{"compound": "CFSr", "space_group": "C2/m, no. 12", "method": "DFT (LDA)", "effective mass of electrons [m0]": 0.79}
{"compound": "ordered Mg₀.₅Cd₀.₅Te₀.₇₅S₀.₂₅", "space_group": "Cm, no. 8", "method": "DFT (r2SCAN)", "effective mass of electrons [m0]": 0.19}
{"compound": "CdMgSe₃Zn", "space_group": "Imm2, no. 44", "method": "SCAN+rVV10", "effective mass of electrons [m0]": 0.14}
{"compound": "BiK₄S₄Sb₃Se₄", "space_group": "Cm, no. 8", "method": "DFT (r2SCAN)", "effective mass of electrons [m0]": 0.23}
{"compound": "silver gallium sulfide (AgGaS₂)", "space_group": "Pna2₁, no. 33", "method": "hybrid DFT (HSE06)", "effective mass of electrons [m0]": 0.19}
{"compound": "ordered Mg₀.₈Hg₀.₂Se₀.₂Te₀.₈", "space_group": "Imm2, no. 44", "method": "DFT (r2SCAN)", "effective mass of electrons [m0]": 0.22}
{"compound": "tin dioxide (SnO₂)", "space_group": "P3̄m1, no. 164", "method": "optB88-vdW", "effective mass of electrons [m0]": 0.24, "expt.": "SnO2 (P42/mnm): electron mass 0.3 m_e (density-of-states)"}
{"compound": "Na₉TaTe₁₂V₂", "space_group": "P3m1, no. 156", "method": "r2SCAN+D3(BJ)-ATM", "effective mass of electrons [m0]": 0.58}